{"formula": "Ba2LuReO6", "sg": "Fm-3m", "xc": "DFT-r2SCAN", "reflectance dip wavelength [nm]": 690, "reflectivity at the dip wavelength [%]": 3}
{"formula": "BaCu5Si2", "sg": "Immm, orthorhombic", "xc": "DFT-r2SCAN", "reflectance dip wavelength [nm]": 510, "reflectivity at the dip wavelength [%]": 38}
{"formula": "InRhTb", "sg": "P-62m, hexagonal", "xc": "DFT-r2SCAN", "reflectance dip wavelength [nm]": 610, "reflectivity at the dip wavelength [%]": 45}
{"formula": "B2CoLaRu", "sg": "I-4m2, tetragonal", "xc": "DFT-r2SCAN", "reflectance dip wavelength [nm]": 450, "reflectivity at the dip wavelength [%]": 37}
{"formula": "Heusler YPd2Pb", "sg": "Fm-3m", "xc": "DFT-r2SCAN", "reflectance dip wavelength [nm]": 460, "reflectivity at the dip wavelength [%]": 26}
{"formula": "Ge4Ni2Pd", "sg": "R-3m, rhombohedral", "xc": "DFT-r2SCAN", "reflectance dip wavelength [nm]": 570, "reflectivity at the dip wavelength [%]": 52}
{"formula": "Ca2Ge4RhZn3", "sg": "P-4m2, tetragonal", "xc": "DFT-r2SCAN", "reflectance dip wavelength [nm]": 510, "reflectivity at the dip wavelength [%]": 48}
{"formula": "Y3Mg3PdSi2", "sg": "P-62m", "xc": "DFT-r2SCAN", "reflectance dip wavelength [nm]": 520, "reflectivity at the dip wavelength [%]": 47}